Simulation summary

At the DFT-LDA level, URh2Ge2 [P4/nmm] (remark: not the ground state) shows a DOS near EF (about ±0.2 eV) of 2.080 states/eV per atom, a spin polarization around the Fermi energy of 63.28 % and a largest on-site spin moment of 1.536 Bohr magnetons.